Calculated properties

r²SCAN run on amorphous indium zinc oxide with an atomic In:Zn ratio of 1:1, Zn atom (bonded to 4 O; 3.69 Å from the defect) at an O vacancy holding one H (charge -1; as H on metal; the missing O was bonded to 2 In and 1 Zn; nearest metals In at 1.6 Å, In at 1.8 Å, Zn at 2.3 Å, In at 3.2 Å and In at 3.3 Å) (remark: such values missed their lab check; a learned potential made the glass; the structure isn't a minimum in HSE06; it may ionize in a larger cell; metals trap two of the electrons, and in HSE06 such forms are almost never as stable as charge +1) finished: quadrupole coupling C_Q of ⁶⁷Zn = -20.2 MHz, field-gradient asymmetry η = 0.66
r2SCAN+rVV10 run on clean (0001) surface of ruthenium, reaction RuO4 → RuO3* + O* at a full inhibitor layer of (dimethylamino)trimethylsilane (bound by SiMe3(NMe2) → SiC5H14N* + ½ H2; 1.9 per nm²), less one molecule per cell,, 1.57 nm² cell (remark: not checked against measurements; an unconfirmed saddle) finished: transition-state energy (relative to the separated reactants) = -5.63 eV, shift of the transition-state energy by the inhibitor (inhibited less uninhibited surface, each at its best site) = -0.37 eV
ωB97M-V/SMD//B3LYP-D4 with no outer waters run on aqueous [As(C6H4O2)(OH)4]⁻ ion, octahedral, singlet, ligand bound by 2 phenolic O; ligand, in any protonation state: catecholate finished: HOMO energy = -7.838 eV, LUMO energy (may be a diffuse state) = 0.714 eV, continuum solvation energy = -266.5 kJ/mol, dipole moment (about the center of mass) = 4.02 D
DFT-LDA run on HfO2 (polar orthorhombic, Pca2_1) co-doped with Y on 12.5% and Ti on 6.25% of cation sites, with charge-compensating vacancies on 3.12% of the O sublattice, stress-free, one quasi-random Hf26Y4Ti2O62 cell, single domain, axis 1 the long one and 3 along the polarization as counted from fluorite (remark: not checked against measurements; the polar phase is strongly distorted) finished: piezoelectric constant e33 = -0.65 C/m², piezoelectric constant e31 = -0.31 C/m², piezoelectric constant e32 = -0.56 C/m², piezoelectric constant e15 = 0.09 C/m², piezoelectric constant e24 = 0.79 C/m²